DFT-r2SCAN run on SmAuGe (P63mc) finished: reflectivity at 450 nm = 49 %, reflectivity at 550 nm = 62 %, reflectivity at 633 nm = 67 %, reflectivity at 650 nm = 67 %